Simulation summary

At the ωB97M-V//ωB97X-D3(BJ) level, the gas-phase dissociative electron attachment e⁻ + Co(MeCp)H → CoH + MeCp⁻ (remark: not checked against measurements) shows a 0 K thermochemical threshold energy of 1.51 eV.

At the PBE0-D3(BJ)//ωB97X-D3(BJ) level, the dissociative (e,2e) reaction of gas-phase TaI leading to I⁺ and atomic Ta (remark: not checked against measurements; includes a large, rough spin-orbit shift; a ground state's spin is unsure; an atom's spin-orbit lowering may be too small) shows a 0 K thermochemical threshold energy of 13.15 eV.

At the ωB97M-V//ωB97X-D3(BJ) level, the gas-phase ion-pair formation e⁻ + CHClI → CHCl⁺ + I⁻ + e⁻ (remark: not checked against measurements) shows a 0 K thermochemical threshold energy of 8.46 eV.

At the r2SCAN-D4//ωB97X-D3(BJ) level, the gas-phase EI fragmentation pathway SnClI2 + e⁻ → SnI2 + Cl⁺ + 2e⁻ (remark: not checked against measurements) shows a 0 K thermochemical threshold energy of 15.29 eV.

At the ωB97M-V//ωB97X-D3(BJ) level, the gas-phase dissociative electron attachment e⁻ + SiH2(NEt2)2 → SiH2(NEt2)⁻ + NEt2 (remark: not checked against measurements) shows a 0 K thermochemical threshold energy of 2.82 eV.

According to r2SCAN-D4//ωB97X-D3(BJ), the gas-phase ion-pair formation e⁻ + Mo(CO)2(CNMe) → Mo(CO)(CNMe)⁻ + CO⁺ + e⁻ (CNMe: methyl isocyanide) (remark: not checked against measurements) has a 0 K thermochemical threshold energy of 15.35 eV.

At the PBE0-D3(BJ)//ωB97X-D3(BJ) level, the gas-phase dissociative electron attachment e⁻ + MnCp → Mn + Cp⁻ (remark: not checked against measurements) shows a 0 K thermochemical threshold energy of 0.86 eV.

At the CCSD(T)//ωB97X-D3(BJ) level, the electron-induced dipolar dissociation of gaseous ScOCl into O⁻ and ScCl⁺ (remark: not checked against measurements) shows a 0 K thermochemical threshold energy of 12.39 eV.

At the ωB97M-V//ωB97X-D3(BJ) level, WCl4(OH2)⁻ formation by electron attachment to gas-phase WOCl4(OH2) with loss of a neutral oxygen atom (remark: not checked against measurements) shows a 0 K thermochemical threshold energy of 3.43 eV.

According to PBE0-D3(BJ)//ωB97X-D3(BJ), the gas-phase dissociative ionization e⁻ + α-terpinene → C7H9 (SMILES CC1=CC=[C]CC1) + iPr⁺ + 2 e⁻ (parent molecule: 1-isopropyl-4-methyl-1,3-cyclohexadiene) has a 0 K thermochemical threshold energy of 11.45 eV.

According to r2SCAN-D4//ωB97X-D3(BJ), the gas-phase ion-pair formation e⁻ + HfCl3(OEt) → HfCl2(OEt)⁺ + Cl⁻ + e⁻ (remark: not checked against measurements) has a 0 K thermochemical threshold energy of 8.76 eV.

According to B2GP-PLYP-D3(BJ)//ωB97X-D3(BJ), the gas-phase dissociative electron attachment e⁻ + HfCl3(Me-amd) → HfCl3⁻ + Me-amd (Me-amd: N,N'-dimethylacetamidinato) (remark: not checked against measurements) has a 0 K thermochemical threshold energy of 4.11 eV.